First-principles data

formula & symmetry & method & result \\
\hline
PbZrO3 & R-3 & phonons at Γ and the response to a field (r2SCAN+rVV10) & static relative permittivity supplied to AMSET 18.1; effective polar-optical-phonon (POP) energy 64 meV \\
Cs₂AgCd & Cmcm, orthorhombic & r2SCAN & magnetization M 0.0 μ_B/atom \\